Calculations on the complex formed by Li incorporated on the Ga sublattice and Fe incorporated on the Ga sublattice in hexagonal GaN (charge -1, spin 3, about Cs symmetry, nucleus: Ga with 4 N at 1.93 to 1.95 Å, 3.19 Å from the atom with the most spin, mean of 2 alike) with HSE (remark: a state with opposed spins is lower; not HSE06's ground state) yield a ⁶⁹Ga quadrupolar coupling constant C$_Q$ of 13.6 MHz, an asymmetry parameter η of 0.18, a spin-up minus spin-down electron count in the atom's Voronoi cell of 0.002 electrons, a PAW-sphere s spin population of the atom of -0.004 electrons, a spin-up minus spin-down p occupation in the atom's PAW sphere of -0.006 electrons and a d contribution to the site's PAW-sphere spin magnetisation of 0.012 electrons. With HSE06 on r2SCAN geometries, we obtain for SiGe (F-43m) with 6.25% of the Si atoms replaced by S (1.5×10²¹ cm⁻³) (ordered alloy, periodic array of neutral dopants, at the undoped r2SCAN lattice, site symmetry -43m, no spin-orbit coupling) (remark: not checked against measurements; another form is close in energy, and other methods may prefer it; its carriers are neither clearly free nor bound) a dopant-induced VB edge shift (host-core reference) of -0.200 eV, an unfolded weight at the valence band edge E$_v$ of 91 % and a percentage contribution of sulfur to the valence band maximum (VBM) of 3.1 %. With RPBE + transition-state theory with a kT/h prefactor, we obtain for a near-interface Si-N bond in nitrided SiO$_2$ on Si(001) (1.5 Å into the amorphous SiO2 from interface 1, total charge 0, reaction: Si-N + NH3 → Si-NH2 + H-N) (remark: one path at one site in one model; the bonds that change differ from those named; not checked against measurements) a log10 k$_f$ (k$_f$ in s⁻¹, ZPE-corrected) at 125 °C of 3.5, a log10 k$_f$ (k$_f$ in s⁻¹, ZPE-corrected) at 400 °C of 7.6, a log10 k_−1 (k_−1 in s⁻¹, reverse step, ZPE-corrected) at 125 °C of 8.4 and a log10 k_−1 (k_−1 in s⁻¹, reverse step, ZPE-corrected) at 400 °C of 10.5. Calculations on a surface N atom (bonded to 5 Ta, and to Si of the adsorbate; 0.6 Å below the adsorbate-free surface's top heavy atom) beside intact adsorbed SiH2(NEt2)2 on distorted, bare (100) slab of cubic TaN (coverage 0.65 per nm²) with PBEsol ΔSCF on r2SCAN+rVV10 geometries (remark: its lab check passed, but had no case like this; the thin slab distorts; the surface is metastable, as it has a lower form; the slab is probably too thin, so it may be 0.4 eV off) yield a N 1s core-level binding energy relative to E$_F$ (calibrated against one experimental peak) of 398.17 eV and a nitrogen 1s core-electron binding energy shift (ΔCEBE) from the same level in the substrate of -0.47 eV. With HSE06-D3(BJ)//r2SCAN+rVV10, we obtain for the ligand transfer F* + HCl → Cl* + HF, which hands Cl to a top Sc atom (originally bonded to 5 F) on five-coordinate site of ScF$_3$(100) (1.62 nm² cell) (remark: not checked against measurements) an energy of the deepest minimum found relative to the separated reactants of -1.21 eV and a ΔE$_{reaction}$, most strongly bound state found to noninteracting products of 1.25 eV. With r2SCAN+rVV10, we obtain for a freestanding (001)-oriented film of θ-phase Al$_2$O$_3$ (C2/m, 6 cation layers thick) (indexed on a 11.8 × 2.9 × 5.6 Å cell, 2×1 cell, with 2 HF taken up on each face per 34 Å² cell) (remark: not checked against measurements; sensitive to the arrangement of H) an IE shift vs. bare film (from bulk E$_v$, avg. of both faces) of -1.91 eV. Calculations on the reaction Si2H6* → 2 SiH3* on Ni-terminated δ-Ni2Si(100) (axes b < a < c) precovered with 2.9 PF3 per nm² (1.05 nm² cell) with RPBE//rev-vdW-DF2 (remark: the barrier may be too high, as the path starts above the reactants' lowest state; the saddle has no imaginary mode on a rigid slab; the layer rearranges into a higher form than its reference, and a lower one may exist; the barrier may be too low, as DFT didn't follow the whole path; the clean surface was searched harder than the layer; an earlier saddle may be higher) yield a TS energy shift, covered minus clean surface, gas-referenced of 0.76 eV. With LDA on PBEsol geometries, we obtain for randomly placed Re atoms on Al sites in Al3Sc (Pm-3m) (12.0 per 100 lattice sites, or 16% of the Al sites) a density of states at the Fermi level of 0.46 states/(eV atom). Calculations on the reaction SnH3* + H* → SnH2* + H2(g) (elimination from an adsorbed fragment; the group's H leaves with the other site's H) at two bonded surface atoms (Ge-SnH3 and Ge-H) on (110)-oriented Si with an otherwise H-saturated surface (1.25 nm² cell) with r2SCAN+rVV10 yield a change in the supercell dipole moment along the outward surface normal from the pre-reaction surface to the TS of 0.20 e Å, a q$_{Hirshfeld}$(reacting Ge) at the TS of -0.03 e and a q$_{Hirshfeld}$(reacting Sn) at the TS of 0.38 e. Calculations on the gas-phase protolysis MoHCp(CO)3 + CH3OH → Mo(CH3O)Cp(CO)3 + H2 with ωB97M-V on a saddle from the learned potential OrbMol-v2 (remark: not checked against measurements; DFT didn't confirm this saddle) yield a singlet transition-state energy without ZPE relative to the free reactants of 223.2 kJ mol⁻¹. Calculations on aqueous-phase Ge-O bond scission by H$_3$PO$_4$ in the SiGe oxide model cluster Ge(OH)$_3$-OSiH$_3$ (2 further explicit waters, etchant at 1 mol/L, a second alternative to the lowest path found, associative path) with ωB97M-V/SMD//B3LYP-D4 (remark: this method missed its lab check) yield a Gibbs free energy barrier at 25 °C (largest rise from the reactants or any preceding minimum) of 50.8 kJ mol⁻¹. With DD-PBE0 on HSE06 geometries, we obtain for Tc incorporated on the Hf sublattice in monoclinic HfO$_2$ (charge -2, spin 1/2, about C1 symmetry, nucleus: O with 2 Hf at 2.00 to 2.03 Å and 1 Tc at 2.07 Å, 2.07 Å from the atom with the most spin) an isotropic hyperfine interaction with the oxygen-17 nucleus of 1.56 MHz, an axial component of the ¹⁷O hyperfine tensor, (A∥ − A$_{iso}$)/2 of -4.22 MHz, an oxygen-17 quadrupole coupling constant (QCC) of -1.79 MHz and a spin-up minus spin-down electron count in the atom's Voronoi cell of 0.029 electrons.